Computed values

[RPBE] orthorhombic NiSi (Pnma, #62), O substituting for Si in an off-center position (remark: not checked against measurements): formation energy relative to that of O's most stable site (extreme Si-rich limit, where a native defect costs no energy) = 3.31 eV, formation energy relative to that of O's most stable site (chemical potentials midway between their two extremes) = 1.44 eV
[RPBE] tetragonal Al3V (I4/mmm, #139), complex formed by an interstitial O atom and an Al vacancy defect (O_i–Va_Al), Al(4d) vacancy, DO22 structure (remark: not checked against measurements; it's magnetic in only some functionals): formation energy relative to that of O's most stable site (extreme Al-rich limit, where a native defect costs no energy) = 2.88 eV, formation energy relative to that of O's most stable site (extreme V-rich limit, where a native defect costs no energy) = 0.55 eV, formation energy relative to that of O's most stable site (chemical potentials midway between their two extremes) = 1.49 eV